Task: estimate the HSE06 result for the complex formed by a Sr dopant on a Zr site and a N dopant on an O site in monoclinic zirconium dioxide (P2$_{1}$/c, No. 14) (charge +2, spin 1/2, on the O site with 3 Zr at a mean 2.09 Å, about C1 symmetry, nucleus: N with 2 O at 1.34 to 1.36 Å and 2 Zr at 2.41 to 2.63 Å, part of the defect and with the most spin).
Answer: principal component of A(¹⁴N) with the smallest absolute value 0.25 MHz, ¹⁴N A-tensor eigenvalue of intermediate magnitude 1.80 MHz, ¹⁴N HFC tensor principal value of greatest magnitude 121 MHz and core contribution to A$_{iso}$(¹⁴N) -39.6 MHz

Q: What does HSE06 give for an Al dopant on a B site in hexagonal boron nitride (at the measured lattice, charge -1, spin 1/2, about Cs symmetry, nucleus: N with 3 B at 1.44 to 1.50 Å, 1.5 Å from the atom with the most spin) (remark: this charge is never the stable one)?
A: The principal component of A(¹⁴N) with the smallest absolute value is 21.5 MHz, the ¹⁴N A-tensor eigenvalue of intermediate magnitude is 21.9 MHz, the ¹⁴N HFC tensor principal value of greatest magnitude is 33.8 MHz and the core contribution to A$_{iso}$(¹⁴N) is -3.19 MHz.

Task: estimate the HSE06 result for the complex formed by a N vacancy defect and a Zr dopant on an Al site in wurtzite aluminum nitride (P6$_{3}$mc, No. 186) (charge -1, spin 1/2, about Cs symmetry, nucleus: N with 4 Al at 1.85 to 1.94 Å, 3.71 Å from the atom with the most spin, mean of 2 alike).
Answer: principal component of A(¹⁴N) with the smallest absolute value 1.52 MHz, ¹⁴N A-tensor eigenvalue of intermediate magnitude 1.72 MHz, ¹⁴N HFC tensor principal value of greatest magnitude 3.31 MHz and core contribution to A$_{iso}$(¹⁴N) -0.34 MHz